When orthorhombic SiTe (Cmc21) is calculated with SevenNet-l3i5+D3(BJ) (machine-learned potential) (remark: doubtful), the energy of formation is -0.04 eV per atom. We ran PBEsol on MgZn5STe5 (Pm) and found that its energy of formation is -0.52 eV per atom. When an atomically thin sheet of rhombohedral VTe2 (R3m) (layer number N = 1) is calculated with r2SCAN+D3(BJ), the energy of formation is -0.30 eV per atom. We ran r2SCAN+SOC on tetragonal Nb5S4 (I4/m) (remark: doubtful: it includes the strain energy of another functional's geometry) and found that its energy of formation is -1.04 eV per atom. When W2P3 (C2/m) is calculated with HSE06 (remark: doubtful: it includes the strain energy of another functional's geometry), the energy of formation is -0.41 eV per atom. When orthorhombic MoCu3RuNi3 (Pmm2) is calculated with PBEsol, the energy of formation is 0.19 eV per atom. We ran r2SCAN-L on tetragonal RuRh3 (I4/mmm) and found that its energy of formation is 0.03 eV per atom. When tetragonal Ga4Ge2SeS (I-4) is calculated with PBEsol, the energy of formation is -0.29 eV per atom.